Simulation summary

At the r²SCAN ΔSCF on HSE06 geometries level, an O atom (bonded to 2 Hf at 2.06 to 2.13 Å and 1 La at 2.24 Å; bonded to the added La; 2.8 Å into the amorphous HfO2 from the interface) at an O vacancy with 2 La in place of 2 Hf beside it (charge 0; 1.6 Å into the amorphous HfO2 from the interface) in a stack of a-HfO2 on a-In2O3 (remark: atoms' shifts narrowly missed their lab check; one small model of the interface; includes a wider rearrangement of the stack) shows an O 1s binding energy shift with respect to the same atom without the defect of -0.24 eV.

At the r²SCAN ΔSCF level, an O atom (neighbours In at 2.03 Å (which has 5 O), In at 2.06 Å (5 O), In at 2.12 Å (5 O)) in amorphous In-Zn oxide (In:Zn = 5:1) (defect-free, quenched sample 5) (remark: not checked against measurements; a learned potential made the glass) shows a core-electron binding energy shift ΔCEBE of O 1s from the O mean in the defect-free film of -0.04 eV.

At the LAK ΔSCF on r²SCAN geometries level, an O atom (neighbours Ga at 1.90 Å (which has 4 O), Ga at 1.93 Å (4 O), Ga at 1.96 Å (5 O); 2.3 Å from the defect) at an O vacancy holding one H (charge +1; as H on metal; the missing O was bonded to 3 Ga; nearest metals Ga at 1.9 Å, Ga at 1.9 Å, Ga at 2.2 Å, Ga at 3.2 Å and Ga at 3.4 Å) in Ga2O3 with an amorphous structure (remark: not checked against measurements; a learned potential made the glass; without the cell's charged background, about 0.2 eV higher per unit of positive charge) shows a core-electron binding energy shift ΔCEBE of O 1s from the O mean in the defect-free film of 0.43 eV.

According to r²SCAN ΔSCF on HSE06 geometries, an O atom (bonded to 2 Si at 1.63 to 1.64 Å with an angle of 143°; 4.3 Å from the defect's centre; 0.6 Å into the amorphous SiO2 from the Si0.75Ge0.25/SiO2 interface at the channel's upper face) at a Si vacancy with added H (charge 0; spin moment 1 μB; 2.7 Å into the Si0.75Ge0.25 from the Si0.75Ge0.25/SiO2 interface at the channel's upper face) in a stack of HfO2/SiO2 on Si0.75Ge0.25(001) strained to Si (remark: atoms' shifts narrowly missed their lab check; one small model of the interface; the alloy is an ordered stand-in; the mean of any spin-split line) has an O 1s XPS chemical shift from the mean line inside the amorphous SiO2 on the top face of the channel in the defect-free stack of -0.68 eV.

According to HSE06 ΔSCF on r²SCAN geometries, an O atom (neighbours Ga at 1.87 Å (which has 5 O), In at 2.11 Å (6 O), In at 2.12 Å (6 O)) in amorphous In-Ga-Zn-O (In:Ga:Zn = 3:2:1) (undefected host, quenched structure no. 7) (remark: not checked against measurements; a learned potential made the glass) has a core-electron binding energy shift ΔCEBE of O 1s from the O mean in the defect-free film of -0.29 eV.

At the PBEsol ΔSCF on r²SCAN geometries level, the V(O)-V(Y) complex in C-type yttrium oxide (charge -3, on the Y site with 6 O at 2.28 Å, atom: O with 3 Y at 2.13 to 2.24 Å, 2.6 Å from the defect) (remark: such values missed their lab check) shows a change in oxygen 1s binding energy from its perfect-crystal value of -1.47 eV.

According to HSE06 ΔSCF, an O atom (bonded to 3 Al at 1.84 to 1.89 Å; 2.5 Å from the defect's centre; 3.4 Å into the amorphous Al2O3 from the interface) at an O vacancy (charge 0; 1.0 Å into the amorphous Al2O3 from the interface) in a stack of As-terminated In0.5Ga0.5As(001) capped with Al2O3 (remark: atoms' shifts narrowly missed their lab check; one small model of the interface; the alloy is an ordered stand-in; includes a wider rearrangement of the stack) has an O 1s CLS vs. mean BE inside defect-free a-Al2O3 of 0.28 eV.

At the r²SCAN ΔSCF level, an O atom (of a hydroxyl; neighbours Zn at 1.93 Å (which has 4 O), In at 2.27 Å (7 O), Zn at 2.36 Å (5 O); H at 0.986 Å; 0.99 Å from the defect) at interstitial H (charge -1; as a hydroxyl; nearest metals Zn at 2.2 Å, Zn at 2.4 Å, Zn at 2.5 Å, In at 2.7 Å and In at 2.7 Å) in amorphous In-Zn oxide (In:Zn = 1:2) (remark: a learned potential made the glass; metals trap two of the electrons, and in HSE06 such forms are almost never as stable as charge +1; includes a lasting rearrangement of the glass; without the cell's charged background, about 0.2 eV higher per unit of positive charge) shows a core-electron binding energy shift ΔCEBE of O 1s from the O mean in the defect-free film of 0.70 eV.

According to PBEsol ΔSCF on r²SCAN+rVV10 geometries, an O atom (in Cl2MoO2; bonded to Mo, and to 2 Si of the surface) of reacted MoO2Cl2 (split into Cl2MoO (on O) and O (on Si)) on Si(111), with one OH on each top Si atom (coverage 0.87 per nm²) (remark: not checked against measurements; an idealized termination; other products may be lower) has an E_B(O 1s) − E_B(O 1s, O bonded to Mo in MoO2Cl2 gas) of -2.36 eV.

According to PBEsol ΔSCF on r²SCAN+rVV10 geometries, an O atom (in C14H20HfO; bonded to C and Hf) of reacted Hf(MeCp)2Me(OMe) (rearranged) on bare Mo(110) surface (adsorbed at a surface density of 0.65 × 10¹⁴ per cm²) (remark: not checked against measurements; other products may be lower) has a core-level O 1s binding-energy shift (relative to O bonded to C and Hf in gaseous Hf(MeCp)2Me(OMe), after adding the adsorbate-free surface's work function) of -0.43 eV.

At the HSE06 ΔSCF on r²SCAN geometries level, an O atom (of a hydroxyl; neighbours Zn at 1.96 Å (which has 4 O), In at 2.12 Å (6 O); H at 0.990 Å; 0.99 Å from the defect) at interstitial H (charge -1; as a hydroxyl; nearest metals In at 2.5 Å, Zn at 2.5 Å, In at 2.6 Å, In at 2.7 Å and In at 3.0 Å) in amorphous oxide of In and Zn in the atomic ratio 2:1 (remark: a learned potential made the glass; it may ionize in a larger cell; metals trap two of the electrons, and in HSE06 such forms are almost never as stable as charge +1; without the cell's charged background, about 0.2 eV higher per unit of positive charge) shows a core-electron binding energy shift ΔCEBE of O 1s from the O mean in the defect-free film of 0.42 eV.

According to r²SCAN ΔSCF, an O atom (bonded to 2 Hf at 1.89 to 2.12 Å and 1 Ta at 2.22 Å; 3.1 Å from the defect's centre; 2.0 Å into the monoclinic HfO2(001) from the electrode's outer plane) at Cl on O's site (2.2 Å into the monoclinic HfO2(001) from the electrode's outer plane) in a stack of monoclinic HfO2(001) between TaN(001) electrodes (remark: atoms' shifts narrowly missed their lab check; one small model of the interface; the stack has a lower, rebuilt form) has an O 1s binding energy shift with respect to the same atom without the defect of 0.54 eV.

According to HSE06 ΔSCF, an O atom (bonded to 2 Si at 1.59 to 1.60 Å with an angle of 138°; 4.8 Å from the defect's centre; 5.1 Å into the amorphous SiO2 from the interface at the Si face (0001) of 4H-SiC) at an O vacancy (charge 0; 2.3 Å into the amorphous SiO2 from the interface at the C face (000-1) of 4H-SiC) in a stack of nitrided SiO2 film on the polar 4H-SiC surfaces (remark: atoms' shifts narrowly missed their lab check; one small model of the interface) has an O 1s CLS vs. mean BE inside defect-free a-SiO2 of -0.21 eV.

According to HSE06 ΔSCF on r²SCAN geometries, an O atom (neighbours Zn at 1.95 Å (which has 4 O), Zn at 1.97 Å (4 O), Zn at 1.97 Å (4 O), Zn at 2.05 Å (6 O); 3.33 Å from the defect) at interstitial H (charge -1; as H on metal; nearest metals Zn at 1.6 Å, Zn at 1.9 Å, In at 2.2 Å, Zn at 3.0 Å and Zn at 3.1 Å) in amorphous oxide of In and Zn in the atomic ratio 1:3 (remark: not checked against measurements; a learned potential made the glass; usually not the lowest form at this charge; without the cell's charged background, about 0.2 eV higher per unit of positive charge) has a core-electron binding energy shift ΔCEBE of O 1s from the O mean in the defect-free film of -0.46 eV.

At the r²SCAN ΔSCF on HSE06 geometries level, an O atom (bonded to 1 Si at 1.67 Å, 1 Zn at 1.89 Å and 1 In at 2.08 Å; 2.6 Å from the defect's centre; 0.5 Å into the amorphous SiO2 from the interface) at an O vacancy with added 2 F (charge 0; 1.8 Å into the amorphous SiO2 from the interface) in a stack of amorphous InGaZnO4 with an amorphous SiO2 overlayer (model #2) (remark: atoms' shifts narrowly missed their lab check; one small model of the interface) shows an O 1s binding energy shift with respect to the same atom without the defect of -0.50 eV.

At the HSE06 ΔSCF on r²SCAN geometries level, an O atom (neighbours Ga at 1.94 Å (which has 5 O), In at 2.12 Å (6 O), Ga at 2.14 Å (5 O), In at 2.25 Å (5 O); 3.74 Å from the defect) at an O vacancy holding one H (charge +1; as H on metal; the missing O was bonded to 1 In and 2 Ga; nearest metals Ga at 1.8 Å, In at 2.2 Å, Ga at 2.5 Å, Ga at 3.4 Å and Ga at 3.8 Å) in amorphous In-Ga-Zn-O (In:Ga:Zn = 2:3:1) (remark: not checked against measurements; a learned potential made the glass; without the cell's charged background, about 0.2 eV higher per unit of positive charge) shows a core-electron binding energy shift ΔCEBE of O 1s from the O mean in the defect-free film of -0.28 eV.